DFT-r2SCAN run on SiTiY (No. 129) finished: largest atomic moment = 0.69 μB, magnetisation = 0.08 T, size of the spin polarisation at Fermi level = 31 %, lead of parallel spins over the best other order = 37 meV per magnetic atom